1. 10H-SiC [P3m1, #156], -3.6% [0001] uniaxial strain, lateral dimensions fixed: EDIP (force field) energy relative to the unstrained cell 19.41 meV/atom, uniaxial stress, positive in tension -16.86 GPa
2. Sn₂S₃Se [Imm2, #44], +1.2% strain applied along the [100] axis: DFT-PBEsol energy relative to the unstrained cell 0.587 meV/atom, uniaxial stress, positive in tension 0.790 GPa